DFT results

Crystal  Symmetry  Case  Functional  Remark  Result
Cr2B  I4/mcm  -  PBEsol  -  density of states within about 0.4 eV of the Fermi level 0.826 states/eV per atom
Hf2TiPt9  P4/mmm  neutral Pt-on-Hf antisite, 48-atom cell  r2SCAN  -  density of states within about 0.4 eV of the Fermi level 0.394 states/eV per atom
Au₄In₃Sb  No. 139  Ag(In) (site 1 of 2), 1 in 12  PBEsol  doubtful  density of states within about 0.4 eV of the Fermi level 0.337 states/eV per atom
TaW₂Mo₅  No. 139  Zr(W), 1 in 8  OFR2  -  density of states within about 0.4 eV of the Fermi level 0.488 states/eV per atom
face-centered cubic elemental silver  -  Ir(Ag), 1 in 27  r2SCAN  doubtful  density of states within about 0.4 eV of the Fermi level 0.252 states/eV per atom
In5Al  Fmmm  neutral In vacancy (10-fold site), 24-atom cell  LDA  -  density of states within about 0.4 eV of the Fermi level 0.481 states/eV per atom
Ti₃Mo₂Pt  No. 123  neutral Hᵢ, 24-atom cell  HSE06  -  density of states within about 0.4 eV of the Fermi level 0.711 states/eV per atom
Co3Pd2  P3m1  Ag substituting for Pd (site 2 of 4), 8.33% Ag  PBEsol  -  density of states within about 0.4 eV of the Fermi level 0.977 states/eV per atom; spin polarisation near the Fermi level -62.89 %; net spin moment of the cell 34.84 μB; largest spin moment on one atom 1.933 μB
L21 ScCu₂Ga  -  W(Sc), 1 in 8  PBEsol  -  density of states within about 0.4 eV of the Fermi level 0.311 states/eV per atom
Hf7PdN8  Cm  far pair  r2SCAN-L  doubtful: a label or description may not fit the structure that was computed  density of states within about 0.4 eV of the Fermi level 0.230 states/eV per atom
MoVS₃Se  No. 156  neutral v(S) (site 3 of 6), 36-atom cell  r2SCAN+rVV10  -  density of states within about 0.4 eV of the Fermi level 0.196 states/eV per atom; spin polarisation near the Fermi level 6.24 %; net spin moment of the cell 7.723 μB; largest spin moment on one atom 1.604 μB
Zr₄SiC₂  No. 11  neutral Si(C), 28-atom cell  HISS  -  density of states within about 0.4 eV of the Fermi level 0.337 states/eV per atom
Ba2Au4AgSi3  C222  As substituting for Si (5-fold site), 1 in 9  r2SCAN  -  density of states within about 0.4 eV of the Fermi level 0.348 states/eV per atom
Pt₃AuB₄  No. 21  -  r2SCAN  -  density of states within about 0.4 eV of the Fermi level 0.274 states/eV per atom
Co₃ZnGa₂  No. 123  Fe(Co) (next to 8 Ga), 1 in 12  PBEsol  -  density of states within about 0.4 eV of the Fermi level 0.744 states/eV per atom
TiAl2  I41/amd  Mg substituting for Ti, 12.5% Mg  HSE06  -  density of states within about 0.4 eV of the Fermi level 0.322 states/eV per atom
Ag₉GaSn₁₇  No. 107  -  optPBE-vdW  -  density of states within about 0.4 eV of the Fermi level 0.394 states/eV per atom
Zr2MnZn  P4/mmm  neutral Zr-on-Zn antisite, 32-atom cell  r2SCAN-L  -  density of states within about 0.4 eV of the Fermi level 0.948 states/eV per atom
A15 V₃Pd  No. 223  As(Pd), 12.5% As  r2SCAN+SOC  -  density of states within about 0.4 eV of the Fermi level 1.106 states/eV per atom
Ti₃Ru₈Al₅  No. 107  -  PBEsol  -  density of states within about 0.4 eV of the Fermi level 0.682 states/eV per atom
Ta4FePt  P4/mcc  -  PBEsol  -  density of states within about 0.4 eV of the Fermi level 0.922 states/eV per atom; shear modulus (Hill average) 81.07 GPa; Young's modulus (Hill average) 218.9 GPa; elastic constant C11 355.5 GPa; elastic constant C12 214.9 GPa; elastic constant C13 152.2 GPa
Hf₆Zr₂N  No. 225  Mo(Hf), 1 in 24  HSE06  -  density of states within about 0.4 eV of the Fermi level 0.800 states/eV per atom
Mg₆InSn  No. 123  Tl(In), 1 in 8  HSE03  doubtful  density of states within about 0.4 eV of the Fermi level 0.401 states/eV per atom
GdAgCu₄  No. 216  -  r2SCAN  -  density of states within about 0.4 eV of the Fermi level 0.453 states/eV per atom; spin polarisation near the Fermi level -8.30 %; largest spin moment on one atom 6.855 μB